DFT results

At the r²SCAN level, Ba3HfO5 (space group Aem2) shows a formation energy of -3.3 eV per atom.
According to r2SCAN+rVV10, SnMo2Se5 (space group P1) has a formation energy of -0.7 eV per atom.
At the r2SCAN+rVV10 level, RuNF2 (space group P-1) shows a formation energy of -1.3 eV per atom.
At the r²SCAN level, Hf2Mo2N (space group P4/mmm) shows a formation energy of -0.8 eV per atom.
According to r²SCAN, Sr2CoPd2Si (space group C2/m) has a formation energy of -0.4 eV per atom.
According to r²SCAN, TaMoO (space group P21/c) has a formation energy of -1.4 eV per atom.
According to r²SCAN, Pd2HfO5 (space group P2/m) has a formation energy of -1.7 eV per atom.
At the r2SCAN+rVV10 level, LaAgMgSe3 (space group Pmmn) shows a formation energy of -1.4 eV per atom.
At the r²SCAN level, L12 MnNi3 (space group Pm-3m) shows a formation energy of -0.2 eV per atom.
At the r²SCAN level, Ti2RhCu2Ge2Si2 (space group P4/nmm) shows a formation energy of -0.4 eV per atom.
At the r2SCAN+U+rVV10 level, Ni2Fe10O15(SeO3)2 (space group R-3c) shows a formation energy of -1.4 eV per atom.
According to r²SCAN, Pt3Zn5Sn2 (space group P63mc) has a formation energy of -0.4 eV per atom.
According to HSE06+D3, V3As2Se3 (space group P21/m) has a formation energy of -0.9 eV per atom.
At the r2SCAN+U level, Fe11O16 (space group P63mc) shows a formation energy of -1.7 eV per atom.
According to r²SCAN, ThVN3 (space group Pm-3m) has a formation energy of -1.4 eV per atom.
According to r2SCAN+rVV10, SnMo2O7 (space group Cmmm) has a formation energy of -1.9 eV per atom.
According to r²SCAN, CsCuMoS4 (space group I-4) has a formation energy of -0.9 eV per atom.
According to r2SCAN+rVV10, InTaS4 (space group P21) has a formation energy of -0.6 eV per atom.
At the r²SCAN level, Ti2RuSi (space group P31m) shows a formation energy of -0.8 eV per atom.
At the r2SCAN+rVV10 level, Bi2RuO5 (space group P-1) shows a formation energy of -1.3 eV per atom.
According to r2SCAN+U, In2CrO5 (space group Pnma) has a formation energy of -2.0 eV per atom.
At the r²SCAN level, WReC (space group P63mc) shows a formation energy of 0.0 eV per atom.
According to r²SCAN, Cd8Os3Nb5O28 (space group R-3m) has a formation energy of -1.9 eV per atom.
According to r²SCAN, ScNiIr5SnB (space group Imm2) has a formation energy of -0.5 eV per atom.
According to r²SCAN, NiCuSi2 (space group Immm) has a formation energy of -0.3 eV per atom.
According to GGA-PBEsol, CoNi6Ga (space group P-6m2) has a formation energy of -0.1 eV per atom.
At the r²SCAN level, CoTi2WN5 (space group Pmn21) shows a formation energy of -1.0 eV per atom.
At the r²SCAN level, MgPtSn2 (space group P3m1) shows a formation energy of -0.5 eV per atom.
According to r²SCAN, Cr5C2Se (space group P21) has a formation energy of -0.1 eV per atom.
At the r2SCAN+rVV10 level, FePdSnGeS4 (space group P21/c) shows a formation energy of -0.5 eV per atom.
According to r²SCAN, V2GeN (space group P63/mmc) has a formation energy of -0.8 eV per atom.
At the r2SCAN+U level, SrZnNiO3 (space group P21/m) shows a formation energy of -1.9 eV per atom.